| Compound | Case | Method | Remark | Bader charge of N (ground state) [e] | Bader charge of N (with the core hole, counting its charge) [e] | Adsorbate's gain of Bader electrons with the core hole (which overstates the charge transfer) |
|---|---|---|---|---|---|---|
| clean AlN(101̄0) surface | N atom (bonded to 2 C and Si, and to Al of the surface) of intact adsorbed SiMe3(NMe2), areal coverage of 1.08 per square nanometer | r2SCAN on r2SCAN+rVV10 geometries | at best metastable, as a reacted form is lower | -1.56 | -1.36 | 0.15 |